First-principles data

amorphous HfO2 with a surface fluorine density of 6.7 nm⁻², surface Hf atom (bonded to 3 O and 3 F, and to O of the adsorbate; 2.7 Å below the adsorbate-free surface's top heavy atom) beside intact adsorbed H2O, adsorbed at a surface density of 0.84 × 10¹⁴ per cm² by PBEsol ΔSCF on r²SCAN+rVV10 geometries (remark: its lab check passed, but had no case like this; one small patch, and a learned potential made the glass; the surface is metastable, as it has a lower form; a bond of the surface opens; less sure for a transition metal in a compound) -> core-level Hf 4f7/2 binding-energy shift (relative to the substrate's own line) 0.67 eV